Task: estimate the transition-state theory on optB88-vdW//r2SCAN+rVV10 result for Hf(NO3)4 adsorbed on a full inhibitor layer of bis(dimethylamino)dimethylsilane (bound by SiMe2(NMe2)2 + H* → SiC4H12N* + C2H7N; 2.1 per nm²) on amorphous SiO2 with 4.1 OH per nm² (1.45 nm² cell, gas at 10 Pa) (remark: not checked against measurements; one patch of a glass that a learned potential made; the slab has a lower form; with estimated vibrations).
Answer: log10 of the equilibrium fractional coverage by the intact molecule at 250 °C, ignoring reactions -7.4